Simulation summary

Si0.5Ge0.5(100), with OH on each dimer's Si and H on its Ge, on alternate sides of the row, Zn atom (in C2H5Zn; bonded to C, and to O of the surface) of the adsorbed product of the step O-H* + ZnEt2 → O-ZnEt* + C2H6, coverage 0.82 per nm² by r2SCAN+rVV10 (remark: one random arrangement of the alloy; the product may have lower forms) -> Zn-C bond distance 1.91 Å, adsorbate–substrate bond distance d(Zn–O) 1.78 Å, perpendicular height above the outermost heavy atom of the adsorbate-free substrate 0.9 Å